Computed values

| Crystal | Symmetry | Functional | Result |
|---|---|---|---|
| Bi2FeO5 | P1 | r2SCAN+U+rVV10 | largest atomic moment 3.95 μB; magnetisation 0.00 T; lead of parallel spins over the best other order -119 meV per magnetic atom |
| AlFeGe2 | P-3m1 | DFT-r2SCAN | largest atomic moment 2.54 μB; size of the spin polarisation at Fermi level 26 % |
| CoMn3Ta2 | R-3m | DFT-r2SCAN | largest atomic moment 2.50 μB; magnetisation 1.06 T; size of the spin polarisation at Fermi level 9 %; lead of parallel spins over the best other order 23 meV per magnetic atom |
| CuO3Zn2 | P-4m2 | DFT-r2SCAN | largest atomic moment 0.60 μB; magnetisation 0.00 T; lead of parallel spins over the best other order -25 meV per magnetic atom |
| Cu2O5PtRu | P2/m | DFT-r2SCAN | largest atomic moment 0.86 μB; magnetisation 0.06 T; size of the spin polarisation at Fermi level 29 % |
| AgCo2O4 | Pmmn | r2SCAN+U | largest atomic moment 1.11 μB; magnetisation 0.00 T; lead of parallel spins over the best other order -12 meV per magnetic atom |
| Hf2Mn5Mo3Zr2 | R-3m | DFT-r2SCAN | largest atomic moment 3.36 μB; magnetisation 0.00 T; size of the spin polarisation at Fermi level 0.00 % |
| Ag4Te4W | P1 | r2SCAN+rVV10 | largest atomic moment 0.42 μB; magnetisation 0.00 T; size of the spin polarisation at Fermi level 5 % |